Calculated properties

## Pb<sub>2</sub>BeF<sub>6</sub> [C2, #5]
DFT-PBE results
cell volume per atom: 15.8 A^3/atom

## cesium tellurite (Cs<sub>2</sub>TeO<sub>3</sub>) [P321, #150]
r2SCAN+rVV10 results
cell volume per atom: 25.6 A^3/atom